Calculated properties

monoclinic CuInHfS₃ (copper indium hafnium sulfide) (space group P2₁/m) by r²SCAN shifted to the HSE06 gap → static index of refraction (electronic only) 2.94, high-frequency dielectric constant ε∞ 8.66, n(589 nm) 3.38, long-wavelength refractive-index anisotropy 0.179, Δn(589 nm) 0.314, energy at which direct absorption first reaches 1 per micrometre 1.76 eV
tetragonal RbTiF₄ (rubidium titanium fluoride) (space group P4/mbm) by HSE06 → theoretical Eg^dir 3.47 eV